Simulation summary

formula & symmetry & case & functional & remark & result \\
\hline
Al2TeS4 & C2/m, monoclinic & +4.5% shear, axes [010] and [100] & r2SCAN+D3(BJ) & - & directionally averaged hole effective mass (harmonic mean) 0.925 m₀; E_strain 1.008 meV atom⁻¹; σ_shear 0.309 GPa \\
CoNiSi2 & P21, monoclinic & +3.6% shear, axes [010] and [001] & DFT (r2SCAN) & - & electronic DOS in a window of about ±0.2 eV centered on the Fermi energy 0.390 states/eV per atom; E_strain 4.625 meV atom⁻¹; σ_shear 3.784 GPa \\
MgCu2TiSe4 & I-4, tetragonal & fixed MgCu2TiS4 cell & DFT (r2SCAN) & doubtful & directionally averaged hole effective mass (harmonic mean) 1.436 m₀ \\
PbAg2SnS4 & I222, orthorhombic & fixed CaAg2SnS4 cell & hybrid DFT (HSE06) & - & calculated minimum direct band gap 1.953 eV \\
PbMgLa2O5 & Immm, orthorhombic & fixed BaMgLa2O5 cell & TASK & - & conduction-band effective mass 0.55 m₀ \\
Hf3Ir2PdGaAl2 & Amm2, orthorhombic & - & DFT (PBEsol) & - & electronic DOS in a window of about ±0.2 eV centered on the Fermi energy 0.436 states/eV per atom \\
Al4Ru2CoCu & Amm2, orthorhombic & fixed Ti4Ru2CoCu cell & PBEsol+DMFT & - & maximum dynamically screened moment of a d shell in the paramagnetic state 0.277 μ_B; max. instantaneous d moment 1.396 μ_B; quasiparticle mass enhancement 1.385 \\
Hg3SeTe2 & C2 & - & LC-ωPBE & - & calculated minimum direct band gap 5.726 eV \\
SrCaSe4 & C2/m, monoclinic & - & DFT (r2SCAN) & - & electronic DOS in a window of about ±0.2 eV centered on the Fermi energy 0.426 states/eV per atom; Hill shear modulus 13.66 GPa; isotropic Young's modulus in the Voigt–Reuss–Hill (VRH) scheme 37.33 GPa; ν_VRH 0.367; longitudinal wave velocity of the polycrystalline aggregate 3.876 km s⁻¹; polycrystalline transverse sound velocity 1.778 km s⁻¹ \\
Ba3GeS4 & P4/mmm & - & DFT (LDA) & - & directionally averaged hole effective mass (harmonic mean) 0.399 m₀ \\
Al2B3N3P2 & R3m & - & vdW-DF-C09 & - & electronic DOS in a window of about ±0.2 eV centered on the Fermi energy 0.129 states/eV per atom \\
HfZr2TiN4 & Pmm2, orthorhombic & - & DFT (r2SCAN) & - & electronic DOS in a window of about ±0.4 eV centered on the Fermi energy 0.354 states/eV per atom; energy relative to the Pmmm ordering -9.833 meV atom⁻¹ \\